Computed values

Task: estimate the RPBE result for the Mg monomer at an A step (square microfacet) on Ru(0001) (remark: the same calculation in r2SCAN+rVV10 missed its lab check on metal adatoms).
Answer: adsorption energy at the step foot, relative to the free atom (negative = bound) -2.617 eV